AlGe2AsO8 (C2/c) by r2SCAN+rVV10 -> mass density 5.82 g/cm^3, energy relative to competing phases 41 meV per atom, cohesive energy 5.18 eV per atom